Simulation summary

formula	symmetry	case	theory	remark	result
interstitially incorporated Al in amorphous HfO₂	-	total cell charge +1, mean over cells of the lowest-energy site	DFT (r2SCAN)	a learned potential made the glass; charge or spin leaves the guest in some cells	QTAIM charge of Al 1.98 e; net magnetic moment (spin) 0 μ_B
Co(0001): H₂* → 2 H*	-	-	harmonic transition-state theory on RPBE//rev-vdW-DF2	a stray imaginary mode, so a lower structure may lie near; it probably has a faster way to split; DFT didn't follow the whole path	log10(k_1/s⁻¹), forward step, T = 200 °C 12.8; log10(k_1/s⁻¹), forward step, T = 300 °C 13.1; log10(k_1/s⁻¹), forward step, T = 400 °C 13.1; lg(k_rev/s⁻¹) at 300 °C, site-normalised, unit coverages 7.2; base-10 logarithm of the reactive sticking coefficient at 300 °C -1.3
Si₂H₆* -> SiH₃SiH₂* + H* on IrSi(011) with Si termination, in the b < a < c setting	-	-	rev-vdW-DF2	this method missed its lab check; it probably has a faster way to split	activation energy from the adsorbed reactant 0.24 eV; apparent activation barrier, referenced to the gas-phase reactant -0.21 eV
aqueous conversion of [Co(O2)(H2O)5]⁺ (octahedral, quintet, ligand bound by 1 O) to [Co(O2)(H2O)4]⁺ (trigonal bipyramidal, quintet, ligand bound by 1 O)	-	balanced by liquid water; ligand, in any protonation state: peroxide	PBE0-D3(BJ)/SMD//B3LYP-D4 with no outer waters	not checked against measurements; a ligand is largely a radical, so the oxidation state is only formal	ΔG°(25 °C) 17.1 kJ mol⁻¹
CH₃CH₂CH₃* → CH₃CHCH₃* + H* on the Si-terminated C54-TiSi₂(111) surface	-	-	optB88-vdW//rev-vdW-DF2	not checked against measurements	ΔE_rxn (species adsorbed separately) 0.19 eV
OH/NH-terminated β-Si₃N₄(0001) (6.0/6.0 per nm²) after swapping 6.0 OH per nm² for F	-	periodic surface cell, 1.50 nm² in area	RPBE//r2SCAN+rVV10	the starting surface has a lower form	vacuum potential energy step change from the unmodified surface, relative to the deep-slab potential -0.31 eV
BN	F-43m	vacancy of B next to a vacancy of N, charge +2, spin 1, about C3v symmetry, nucleus: B with 4 N at 1.53 to 1.58 Å, 1.53 Å from the atom with the most spin, mean of 3 alike	hybrid DFT (HSE06)	-	atomic spin population (Voronoi partitioning) -0.007 electrons; s-projected spin magnetization within the atom's PAW sphere -0.004 electrons; p-orbital spin population in the atom's PAW sphere -0.011 electrons
uncovered (111) face of copper	-	C atom (bonded to H, 2 C and Hf; one of 5 alike) of intact adsorbed HfCp(NMe2)3, surface coverage 0.67 nm⁻²	r2SCAN ΔSCF on r2SCAN+rVV10 geometries	not checked against measurements	initial-state part of the C 1s shift (relative to C bonded to H, 2 C and Hf in gaseous HfCp(NMe2)3, after adding the adsorbate-free surface's work function) 1.80 eV
ZrO₂ on Si(001) with an interfacial SiO₂ layer	-	O atom (bonded to 1 Si at 1.60 Å and 2 Zr at 2.09 to 2.25 Å; 0.2 Å into the amorphous ZrO2 from the SiO2/ZrO2 interface nearest the channel's lower face) in a stack	PBEsol ΔSCF on HSE06 geometries	atoms' shifts narrowly missed their lab check; one small model of the interface; includes this model's interface dipole	ΔE_B(O 1s) relative to the average inside the amorphous SiO₂ on the upper channel face -0.67 eV; O 1s initial-state shift with respect to the average binding energy in the interior of the amorphous SiO₂ on top of the channel -0.07 eV; final-state term of ΔBE(O 1s) vs. avg. BE inside a-SiO₂ on the channel's top side -0.60 eV
zincblende Ga₀.₇₅Sc₀.₂₅N with 16.7% La cation substitution	-	unstressed, disorder represented by a single Ga₂₈Sc₁₂La₈N₄₈ quasirandom cell	DFT (PBEsol)	not checked against measurements	relative energy with respect to the wurtzite phase 46.6 meV per formula unit
Hf9Ni11	I4/m	r2SCAN structure	HSE06 + Boltzmann transport with a constant mean free path	the same calculation in r2SCAN missed its lab check	low-field Hall coefficient R_0 for H ∥ a at T = 295 K 4.51 ×10⁻¹⁰ m³/C; ordinary weak-field Hall coefficient at 295 K with the field along the c axis (negative for electron-like carriers) 10.3 ×10⁻¹⁰ m³/C; ordinary R_H at 295 K (low-field limit, directional average, negative if electron-like) 6.45 ×10⁻¹⁰ m³/C
bare Pt(111)	-	one impact of a neutral 4 eV Xe atom, incident at 45° from the normal, on a line that passes 0.97 Å from Pt at the top and 1.34 Å from Pt at the top, slab at 0 K, at the moment of the greatest force on the projectile	r2SCAN+rVV10 on r2SCAN geometries	not checked against measurements; one trajectory, not a mean	potential energy relative to the slab at rest and the projectile at infinity 1.23 eV